fluoroperovskite CaCsF3 / r²SCAN / formation enthalpy: -3.74 eV/atom
NdTl in Pm-3m / r²SCAN / formation enthalpy: -0.51 eV/atom